Calculations on RhNiSrGe2 (space group I-4m2) with r²SCAN yield a magnitude of C_Q(Ge) of 35.3 MHz and a frequency of the uppermost Ge NQR line of 5.74 MHz.
With r²SCAN+rVV10, we obtain for TlZrPS5 (space group P-1) a shortest P–S bond length of 1.98 Å, a shortest Zr–S bond length of 2.43 Å and a shortest Tl–S bond length of 3.20 Å.